{"compound": "K3UPu2S6", "space_group": "C2/m", "method": "r²SCAN+rVV10", "Pu 5f electron count per atom (filled states)": 5.4, "normalized first moment of the occupied Pu 5f projected density of states about the VBM [eV]": -1.08, "S 3p electron count per atom (filled states)": 4.7, "normalized first moment of the occupied S 3p projected density of states about the VBM [eV]": -3.53}
{"compound": "Au2AlSn", "space_group": "R-3m", "method": "r2SCAN", "Sn 5p electron count per atom (filled states)": 2.6, "occupied Sn 5p band centre relative to E_F [eV]": -3.72}
{"compound": "Hf2FeAs2", "space_group": "P63/mmc", "method": "r2SCAN", "As 4p electron count per atom (filled states)": 3.8, "occupied As 4p band centre relative to E_F [eV]": -4.48}
{"compound": "MnFe3Ni6", "space_group": "P21/m", "method": "r2SCAN", "Mn 3d electron count per atom (filled states)": 5.7, "occupied Mn 3d band centre relative to E_F [eV]": -2.61, "Fe 3d electron count per atom (filled states)": 6.7, "occupied Fe 3d band centre relative to E_F [eV]": -3.17, "Ni 3d electron count per atom (filled states)": 8.8, "occupied Ni 3d band centre relative to E_F [eV]": -2.33}
{"compound": "Ti2ZnSn", "space_group": "I4/mmm", "method": "r2SCAN", "Ti 3d electron count per atom (filled states)": 3.1, "occupied Ti 3d band centre relative to E_F [eV]": -1.33, "Zn 3d electron count per atom (filled states)": 9.9, "occupied Zn 3d band centre relative to E_F [eV]": -7.47, "Sn 5s electron count per atom (filled states)": 1.4, "occupied Sn 5s band centre relative to E_F [eV]": -8.35}
{"compound": "K2TlAsF6", "space_group": "P1", "method": "r2SCAN", "K 3p electron count per atom (filled states)": 6.0, "normalized first moment of the occupied K 3p projected density of states about the VBM [eV]": -11.67, "Tl 6s electron count per atom (filled states)": 1.8, "normalized first moment of the occupied Tl 6s projected density of states about the VBM [eV]": -2.59, "Tl 6p electron count per atom (filled states)": 0.5, "normalized first moment of the occupied Tl 6p projected density of states about the VBM [eV]": -2.53}
{"compound": "Sc2InGa", "space_group": "Pmma", "method": "r2SCAN", "Sc 3d electron count per atom (filled states)": 1.9, "occupied Sc 3d band centre relative to E_F [eV]": -1.83, "In 5s electron count per atom (filled states)": 1.2, "occupied In 5s band centre relative to E_F [eV]": -6.26, "In 5p electron count per atom (filled states)": 2.4, "occupied In 5p band centre relative to E_F [eV]": -2.91}
{"compound": "LaNi2Ga", "space_group": "R-3m", "method": "r2SCAN", "Ga 4s electron count per atom (filled states)": 1.2, "occupied Ga 4s band centre relative to E_F [eV]": -7.21, "Ga 4p electron count per atom (filled states)": 2.5, "occupied Ga 4p band centre relative to E_F [eV]": -2.90}